First-principles data

Ir(C2H4)2(acac) adsorbed on Ir(211) precovered with 1.6 acac per nm², 1.82 nm² cell, acac: acetylacetonate; optB88-vdW//rev-vdW-DF2 (remark: the same calculation in rev-vdW-DF2 missed its lab check on clean surfaces; it may split as it lands; the layer has a lower arrangement that the search missed; the search may have missed a lower arrangement of the layer); change in adsorption energy relative to the clean surface (positive = weaker binding) 0.50 eV
B on C's site with added H near the interface of SiO2 on the polar faces of 4H-SiC, 3.8 Å into the 4H-SiC from interface 1, the Si face, (0001), of 4H-SiC against SiO2; r2SCAN meta-GGA (remark: one site in one model; one charge is only metastable; the same calculation in HSE06 missed its lab check); (0/-1) charge transition level above the VBM of 4H-SiC 2.98 eV
hydroxyl-covered monoclinic ZrO₂(-111) with a bridging OH density of 4.5 × 10¹⁴ cm⁻², C atom (in C3H9NOZr; bonded to 2 H, N and C) of the adsorbed product of the step (O)2Zr(NEtMe)2* + H2O → (O)2Zr(NEtMe)(OH)* + HNEtMe (earlier: Zr(NEtMe)4 binds at O-H and loses NEtMe as HNEtMe, then the grafted group loses NEtMe as HNEtMe to another O-H), adsorption density 0.75 nm⁻²; r2SCAN+rVV10 (remark: the product may have lower forms); bonded C–H distance 1.10 Å; bonded C–N distance 1.45 Å; internuclear distance of the carbon-carbon bond 1.52 Å; z − z(top heavy atom of the adsorbate-free surface) 3.5 Å
Ge–O bond cleavage in Ge(OH)₃-OH by F⁻ in aqueous solution, 3 additional explicit H₂O, etchant at 1 mol L⁻¹, associative reaction path; ωB97M-V/C-PCM//B3LYP-D4 (remark: this method missed its lab check); common logarithm of the transition-state theory (TST) rate per bond per second in 1 molar etchant at 25 °C 2.6